First-principles data

* hydroxylated (101) face of α-cristobalite SiO₂ with 4.9 OH nm⁻² present as single silanols, band of the Si-O stretch of OH bonded to Si and Sn (one mode per cell) at the reacting site after the step Sn-O-H* + HfCl4 → Sn-O-HfCl3* + HCl (earlier: SnCl4 binds at O-H and loses Cl as HCl, then H2O replaces the grafted group's Cl with OH, releasing HCl (three times)), simulation cell of 1.6 nm²: GGA-PBEsol (remark: the product may have lower forms) bond length averaged over the stretching bonds 1.696 angstrom